1. Nb3SBr7 (space group P3m1): DFT-HSE06 calculated band gap 1.60 eV
2. YCsSe2 (space group No. 194): DFT-HSE06 calculated band gap 2.70 eV
3. lithium uranate (space group No. 55): DFT-HSE06 calculated band gap 4.07 eV
4. silver tetrabromomercurate (space group No. 82): HSEsol calculated band gap 2.32 eV
5. calcium indium sulfide (space group No. 164): DD-r2SCANH with spin-orbit coupling calculated band gap 2.15 eV [experiment: CaIn2S4 (Fd-3m): optical gap = 2.03 eV (powder, direct, hydrothermal microspheres, UV-Vis DRS Tauc plot)]
6. TcMnO3 (space group No. 148): r2SCANh calculated band gap 2.43 eV
7. InZn2Ir (space group No. 63): DFT-r2SCAN calculated band gap 0.00 eV
8. lithium gallium hydride (space group No. 82): DFT-HSE06 calculated band gap 6.02 eV